Task: estimate the DFT (r2SCAN) result for polar orthorhombic (Pca21) HfO<sub>2</sub> with Dy on 12.5% of the cation sites and compensating vacancies on 3.12% of the O sites (stress-free, one Hf<sub>28</sub>Dy<sub>4</sub>O<sub>62</sub> SQS, homogeneous ferroelectric reversal, oxygen shifting across the cation planes via the Pbcm phase) (remark: not checked against measurements).
Answer: ΔE<sub>sw</sub> (switching barrier) 189.2 meV per formula unit, energy of the polarization-reversed state with respect to the starting state, for a fixed dopant arrangement 24.6 meV per formula unit and P<sub>s</sub> along c (ΔP/2) 70.1 μC cm⁻²

Task: estimate the DFT (r2SCAN) result for wurtzite-type AlN with scandium on 25% of the cation sites, filling adjoining basal planes sequentially (zero stress, Al<sub>36</sub>Sc<sub>12</sub>N<sub>48</sub> supercell, lowest-energy unconstrained polarization switching path found for 48 formula units) (remark: not checked against measurements).
Answer: ΔE<sub>sw</sub> (switching barrier) 65.1 meV per formula unit

Task: estimate the DFT (r2SCAN) result for wurtzite AlN with Nd on 16.7% of the cation sites (stress-free, one quasi-random Al40Nd8N48 cell, uniform polarization reversal through the layered hexagonal structure) (remark: not checked against measurements).
Answer: ΔE<sub>sw</sub> (switching barrier) 308.1 meV per formula unit, energy of the polarization-reversed state with respect to the starting state, for a fixed dopant arrangement 10.2 meV per formula unit and P<sub>s</sub> along c (ΔP/2) 121.6 μC cm⁻²

Task: estimate the r2SCAN+rVV10 result for wurtzite-type AlN with scandium on 33.3% of the cation sites, segregated to every second (0001) plane (zero stress, Al<sub>32</sub>Sc<sub>16</sub>N<sub>48</sub> supercell, lowest-energy unconstrained polarization switching path found for 48 formula units) (remark: not checked against measurements).
Answer: ΔE<sub>sw</sub> (switching barrier) 72.7 meV per formula unit

Task: estimate the r2SCAN+rVV10 result for wurtzite ZnO with 33.3% Ca on the cation sublattice (zero stress, single Zn<sub>32</sub>Ca<sub>16</sub>O<sub>48</sub> SQS, homogeneous polarization switching via the nonpolar h-BN-like phase) (remark: not checked against measurements).
Answer: ΔE<sub>sw</sub> (switching barrier) 51.5 meV per formula unit, energy of the polarization-reversed state with respect to the starting state, for a fixed dopant arrangement -1.2 meV per formula unit and P<sub>s</sub> along c (ΔP/2) 63.9 μC cm⁻²

Task: estimate the DFT (r2SCAN) result for polar orthorhombic (Pca21) HfO<sub>2</sub> with Mg on 3.12% of the cation sites and compensating vacancies on 1.56% of the O sites (biaxially strained (-3%) (001) film, single Hf<sub>31</sub>MgO<sub>63</sub> SQS, coherent polarization reversal by exchange of the polar and nonpolar spacer layers) (remark: not checked against measurements).
Answer: ΔE<sub>sw</sub> (switching barrier) 87.7 meV per formula unit, energy of the polarization-reversed state with respect to the starting state, for a fixed dopant arrangement 27.9 meV per formula unit and P<sub>s</sub> along c (ΔP/2) 58.5 μC cm⁻²

Q: What does DFT (r2SCAN) give for B4-type AlN with 16.7% of its cation sites occupied by Sc, columnar dopant ordering along the c axis (zero stress, Al<sub>40</sub>Sc<sub>8</sub>N<sub>48</sub> supercell, homogeneous polarization switching via the layered hexagonal phase) (remark: not checked against measurements)?
A: The ΔE<sub>sw</sub> (switching barrier) is 176.6 meV per formula unit and the energy of the polarization-reversed state with respect to the starting state, for a fixed dopant arrangement is 0.0 meV per formula unit.

Q: What does DFT (r2SCAN) give for wurtzite GaN with 4.17% Yb on the cation sublattice (zero stress, single Ga<sub>46</sub>Yb<sub>2</sub>N<sub>48</sub> SQS, homogeneous polarization switching via the nonpolar h-BN-like phase) (remark: not checked against measurements)?
A: The ΔE<sub>sw</sub> (switching barrier) is 460.5 meV per formula unit, the energy of the polarization-reversed state with respect to the starting state, for a fixed dopant arrangement is 0.0 meV per formula unit and the P<sub>s</sub> along c (ΔP/2) is 131.0 μC cm⁻².

Task: estimate the r2SCAN+rVV10 result for wurtzite Al<sub>0.83</sub>Sc<sub>0.17</sub>N with 4.17% Lu on the cation sublattice (zero pressure, single Al<sub>38</sub>Sc<sub>8</sub>Lu<sub>2</sub>N<sub>48</sub> SQS realization, lowest switching path found with all atoms free to move independently, 48 f.u.) (remark: not checked against measurements).
Answer: ΔE<sub>sw</sub> (switching barrier) 74.4 meV per formula unit

Q: What does DFT (LDA) give for wurtzite Al<sub>0.67</sub>Sc<sub>0.33</sub>N with 33.3% Ga on the cation sublattice (zero pressure, single Sc<sub>16</sub>Al<sub>16</sub>Ga<sub>16</sub>N<sub>48</sub> SQS realization, lowest switching path found with all atoms free to move independently, 48 f.u.) (remark: not checked against measurements)?
A: The ΔE<sub>sw</sub> (switching barrier) is 70.5 meV per formula unit.

Task: estimate the DFT (r2SCAN) result for polar orthorhombic (Pca21) ZrO2 with Y on 3.12% of the cation sites and Nb on 3.12% of the cation sites (stress-free, one quasi-random Zr30YNbO64 cell, uniform polarization reversal with the polar and spacer layers swapping roles) (remark: not checked against measurements; another path to the same state is lower).
Answer: ΔE<sub>sw</sub> (switching barrier) 72.7 meV per formula unit

Task: estimate the DFT (LDA) result for cation-deficient wurtzite GaN with 4.17% of cation sites vacant to compensate Zr on 12.5% of cation sites (zero stress, single Ga<sub>40</sub>Zr<sub>6</sub>N<sub>48</sub> SQS, homogeneous polarization switching via the nonpolar h-BN-like phase) (remark: not checked against measurements).
Answer: ΔE<sub>sw</sub> (switching barrier) 304.3 meV per formula unit, energy of the polarization-reversed state with respect to the starting state, for a fixed dopant arrangement 3.4 meV per formula unit and P<sub>s</sub> along c (ΔP/2) 122.4 μC cm⁻²

Q: What does DFT (r2SCAN) give for wurtzite Al0.67Sc0.33N with Y on 8.33% of the cation sites ((0001) film at +2% biaxial strain, one quasi-random Al28Sc16Y4N48 cell, lowest unconstrained path found for polarization reversal in 48 formula units) (remark: not checked against measurements)?
A: The ΔE<sub>sw</sub> (switching barrier) is 43.1 meV per formula unit.

Q: What does HSE06 on r2SCAN+rVV10 geometries give for wurtzite AlN with 16.7% La on the cation sublattice ((0001) film, ε<sub>xx</sub> = ε<sub>yy</sub> = -3%, single SQS cell (Al<sub>40</sub>La<sub>8</sub>N<sub>48</sub>), lowest unconstrained switching pathway found, 48 f.u. switched) (remark: not checked against measurements)?
A: The ΔE<sub>sw</sub> (switching barrier) is 49.6 meV per formula unit.

Task: estimate the DFT (PBEsol) result for polar orthorhombic (Pca21) HfO<sub>2</sub> with Yb on 6.25% of the cation sites and compensating vacancies on 1.56% of the O sites (0 GPa, one Hf<sub>30</sub>Yb<sub>2</sub>O<sub>63</sub> quasirandom supercell, spatially uniform +P to −P switching, tetragonal pathway) (remark: not checked against measurements; the tetragonal structure is distorted).
Answer: ΔE<sub>sw</sub> (switching barrier) 61.5 meV per formula unit, energy of the polarization-reversed state with respect to the starting state, for a fixed dopant arrangement 11.7 meV per formula unit and P<sub>s</sub> along c (ΔP/2) 50.0 μC cm⁻²

Q: What does r2SCAN+rVV10 give for polar orthorhombic (Pca21) ZrO<sub>2</sub> with Si on 6.25% of the cation sites (film orientation (111), biaxial strain +1%, one Zr<sub>30</sub>Si<sub>2</sub>O<sub>64</sub> SQS, switching path: uniform, via tetragonal) (remark: not checked against measurements; the polar phase is strongly distorted)?
A: The ΔE<sub>sw</sub> (switching barrier) is 27.5 meV per formula unit, the energy of the polarization-reversed state with respect to the starting state, for a fixed dopant arrangement is 13.1 meV per formula unit, the P<sub>s</sub> along c (ΔP/2) is 40.9 μC cm⁻² and the OOP spontaneous polarization is 23.6 μC cm⁻².

Task: estimate the HSE06 on r2SCAN+rVV10 geometries result for wurtzite Al0.75Sc0.25N with La on 16.7% of the cation sites ((0001) film at +1% biaxial strain, one quasi-random Al28Sc12La8N48 cell, lowest unconstrained path found for polarization reversal in 48 formula units) (remark: not checked against measurements).
Answer: ΔE<sub>sw</sub> (switching barrier) 22.5 meV per formula unit

Q: What does DFT (r2SCAN) give for polar orthorhombic (Pca21) ZrO2 with Ce on 6.25% of the cation sites ((111) film at +3% biaxial strain, one quasi-random Zr30Ce2O64 cell, lowest unconstrained path found for polarization reversal in 32 formula units) (remark: not checked against measurements; its saddle is one of uniform reversal)?
A: The ΔE<sub>sw</sub> (switching barrier) is 1.3 meV per formula unit.

Task: estimate the r2SCAN+rVV10 result for hexagonal wurtzite Zn<sub>0.67</sub>Mg<sub>0.33</sub>O having Na on 4.17% of its cation sites and compensating vacancies on 2.08% of its O sites (zero stress, single Zn<sub>30</sub>Mg<sub>16</sub>Na<sub>2</sub>O<sub>47</sub> SQS, homogeneous polarization switching via the nonpolar h-BN-like phase) (remark: not checked against measurements).
Answer: ΔE<sub>sw</sub> (switching barrier) 40.1 meV per formula unit, energy of the polarization-reversed state with respect to the starting state, for a fixed dopant arrangement 4.6 meV per formula unit and P<sub>s</sub> along c (ΔP/2) 77.2 μC cm⁻²

Q: What does DFT (PBEsol) give for wurtzite GaN with B on 6.25% of the cation sites (stress-free, one quasi-random Ga45B3N48 cell, uniform polarization reversal through the layered hexagonal structure) (remark: not checked against measurements)?
A: The ΔE<sub>sw</sub> (switching barrier) is 437.8 meV per formula unit and the energy of the polarization-reversed state with respect to the starting state, for a fixed dopant arrangement is 0.0 meV per formula unit.

Q: What does DFT (r2SCAN) give for polar orthorhombic (Pca21) HfO<sub>2</sub> with Ce on 3.12% of the cation sites (zero pressure, single Hf<sub>31</sub>CeO<sub>64</sub> SQS realization, lowest switching path found with all atoms free to move independently, 32 f.u.) (remark: not checked against measurements)?
A: The ΔE<sub>sw</sub> (switching barrier) is 65.5 meV per formula unit.

Task: estimate the DFT (PBEsol) result for HfO<sub>2</sub>, polar orthorhombic phase (Pca21) (+1% biaxially strained (011) film, homogeneous polarization reversal, O ions traversing the metal planes, Pbcm path) (remark: not checked against measurements).
Answer: ΔE<sub>sw</sub> (switching barrier) 170.6 meV per formula unit and P<sub>s</sub> along c (ΔP/2) 69.0 μC cm⁻²

Task: estimate the r2SCAN+rVV10 result for polar orthorhombic (Pca21) ZrO<sub>2</sub> with Mg on 3.12% of the cation sites and compensating vacancies on 1.56% of the O sites (film orientation (111), biaxial strain +1%, one Zr<sub>31</sub>MgO<sub>63</sub> SQS, switching path: uniform, via tetragonal) (remark: not checked against measurements).
Answer: ΔE<sub>sw</sub> (switching barrier) 26.2 meV per formula unit, energy of the polarization-reversed state with respect to the starting state, for a fixed dopant arrangement 7.0 meV per formula unit, P<sub>s</sub> along c (ΔP/2) 46.7 μC cm⁻² and OOP spontaneous polarization 26.9 μC cm⁻²

Q: What does DFT (PBEsol) give for Pca21-phase ZrO<sub>2</sub> doped with 3.12% La and 3.12% Al (cation-site basis) and containing 1.56% compensating O vacancies (O-site basis) (zero pressure, single Zr<sub>30</sub>LaAlO<sub>63</sub> SQS realization, lowest switching path found with all atoms free to move independently, 32 f.u.) (remark: not checked against measurements)?
A: The ΔE<sub>sw</sub> (switching barrier) is 20.6 meV per formula unit.

Q: What does DFT (PBEsol) give for polar orthorhombic (Pca21) Hf<sub>0.5</sub>Zr<sub>0.5</sub>O<sub>2</sub> with Mg on 3.12% of the cation sites and compensating vacancies on 1.56% of the O sites (uniform cation-plane-crossing switching path through Pbcm (oxygen crosses), (001) film, ε<sub>biax</sub> = -2%, one quasirandom Zr<sub>16</sub>Hf<sub>15</sub>MgO<sub>63</sub> cell) (remark: not checked against measurements)?
A: The ΔE<sub>sw</sub> (switching barrier) is 127.7 meV per formula unit, the energy of the polarization-reversed state with respect to the starting state, for a fixed dopant arrangement is 0.6 meV per formula unit and the P<sub>s</sub> along c (ΔP/2) is 65.1 μC cm⁻².

Task: estimate the HSE06 on r2SCAN+rVV10 geometries result for polar orthorhombic (Pca21) HfO2 with Sn on 6.25% of the cation sites (stress-free, one quasi-random Hf30Sn2O64 cell, uniform polarization reversal through the tetragonal structure) (remark: not checked against measurements).
Answer: ΔE<sub>sw</sub> (switching barrier) 76.7 meV per formula unit

Task: estimate the DFT (LDA) result for wurtzite Al<sub>0.67</sub>Sc<sub>0.33</sub>N with 4.17% Gd on the cation sublattice (zero stress, single Al<sub>30</sub>Sc<sub>16</sub>Gd<sub>2</sub>N<sub>48</sub> SQS, homogeneous polarization switching via the nonpolar h-BN-like phase) (remark: not checked against measurements).
Answer: ΔE<sub>sw</sub> (switching barrier) 59.9 meV per formula unit and energy of the polarization-reversed state with respect to the starting state, for a fixed dopant arrangement 3.1 meV per formula unit

Task: estimate the DFT (LDA) result for wurtzite Al<sub>0.75</sub>Sc<sub>0.25</sub>N with 8.33% La on the cation sublattice ((0001) film, ε<sub>xx</sub> = ε<sub>yy</sub> = +1%, single SQS cell (Al<sub>32</sub>Sc<sub>12</sub>La<sub>4</sub>N<sub>48</sub>), lowest unconstrained switching pathway found, 48 f.u. switched) (remark: not checked against measurements).
Answer: ΔE<sub>sw</sub> (switching barrier) 55.6 meV per formula unit

Q: What does HSE06 on r2SCAN+rVV10 geometries give for polar orthorhombic (Pca21) ZrO2 with Ge on 6.25% of the cation sites, with the dopants filling adjacent cation planes in turn, normal to the polar phase's c axis (stress-free, Zr30Ge2O64 cell, uniform polarization reversal through the tetragonal structure) (remark: not checked against measurements; the path passes a structure below both polar states)?
A: The ΔE<sub>sw</sub> (switching barrier) is 4.4 meV per formula unit.

Q: What does DFT (PBEsol) give for polar o-HfO<sub>2</sub> co-doped on the cation sublattice with In (12.5%) and Nb (12.5%) (0 GPa, one Hf<sub>24</sub>In<sub>4</sub>Nb<sub>4</sub>O<sub>64</sub> quasirandom supercell, spatially uniform +P to −P switching, tetragonal pathway) (remark: not checked against measurements; the tetragonal structure is no minimum here, so the path may pass by others)?
A: The ΔE<sub>sw</sub> (switching barrier) is 61.3 meV per formula unit, the energy of the polarization-reversed state with respect to the starting state, for a fixed dopant arrangement is 0.0 meV per formula unit and the P<sub>s</sub> along c (ΔP/2) is 53.7 μC cm⁻².

Q: What does DFT (LDA) give for polar orthorhombic (Pca21) Hf0.5Zr0.5O2 with Ce on 6.25% of the cation sites ((111) film at +2% biaxial strain, one quasi-random Hf15Zr15Ce2O64 cell, uniform polarization reversal with oxygen crossing the cation planes, through Pbcm) (remark: not checked against measurements)?
A: The ΔE<sub>sw</sub> (switching barrier) is 162.6 meV per formula unit, the energy of the polarization-reversed state with respect to the starting state, for a fixed dopant arrangement is -6.8 meV per formula unit and the P<sub>s</sub> along c (ΔP/2) is 71.6 μC cm⁻².

Task: estimate the r2SCAN+rVV10 result for polar orthorhombic (Pca21) Hf<sub>0.5</sub>Zr<sub>0.5</sub>O<sub>2</sub> with Y on 6.25% of the cation sites and compensating vacancies on 1.56% of the O sites ((001) film, ε<sub>xx</sub> = ε<sub>yy</sub> = +2%, single SQS cell (Hf<sub>15</sub>Zr<sub>15</sub>Y<sub>2</sub>O<sub>63</sub>), lowest unconstrained switching pathway found, 32 f.u. switched) (remark: not checked against measurements; the path passes a structure below both polar states; may be too low; its saddle is one of uniform reversal).
Answer: ΔE<sub>sw</sub> (switching barrier) 12.8 meV per formula unit